DFT results

Within r²SCAN, cubic perovskite LaGaO₃ is found to have a shear modulus of 116 GPa and a Young's modulus of 291 GPa. Within r2SCAN+U, V₂F₇ [C2/c, no. 15] is found to have a shear modulus of 19 GPa and a Young's modulus of 47 GPa. Within r²SCAN, BaPtH6 [R-3m] is found to have a shear modulus of 10 GPa and a Young's modulus of 28 GPa. Within r²SCAN, Te₄O₉ [R3̄, no. 148] is found to have a shear modulus of 25 GPa and a Young's modulus of 63 GPa. MnFeNb₄O₁₂ [P2₁2₁2, no. 18] was studied in r2SCAN+U, where its shear modulus equals 60 GPa and its Young's modulus equals 159 GPa. Within r²SCAN, KScP₂O₇ [P2₁/c, no. 14] is found to have a shear modulus of 32 GPa and a Young's modulus of 78 GPa. Within r²SCAN, Pd₂Au₃ [Cmcm, no. 63] is found to have a shear modulus of 39 GPa and a Young's modulus of 108 GPa. CeFe₃B₂ [Cmmm, no. 65] was studied in r²SCAN, where its shear modulus equals 101 GPa and its Young's modulus equals 251 GPa. ZrRhAs [F4̄3m, no. 216] was studied in r²SCAN, where its shear modulus equals 64 GPa and its Young's modulus equals 169 GPa. Within r²SCAN, fcc Rh is found to have a shear modulus of 163 GPa and a Young's modulus of 411 GPa. As measured, it has a shear modulus of 153 GPa and a Young's modulus of 378 GPa (fcc, 293 K, dynamic). Er₃Ag₃Ga₈ [Immm, no. 71] was studied in r²SCAN, where its shear modulus equals 50 GPa and its Young's modulus equals 128 GPa. Within r2SCAN+U, pseudobrookite Fe₂TiO₅ is found to have a shear modulus of 73 GPa and a Young's modulus of 193 GPa. Mn₂RuSi [F4̄3m, no. 216] was studied in r²SCAN, where its shear modulus equals 57 GPa and its Young's modulus equals 151 GPa. Within r²SCAN, Nb₂VSnH [Ama2, no. 40] is found to have a shear modulus of 82 GPa and a Young's modulus of 210 GPa. Ba₃P₂Se₈ [P2₁/c, no. 14] was studied in r2SCAN+rVV10, where its shear modulus equals 16 GPa and its Young's modulus equals 41 GPa. Al₄CO₄ [Cmc2₁, no. 36] was studied in r2SCAN+rVV10, where its shear modulus equals 72 GPa and its Young's modulus equals 185 GPa.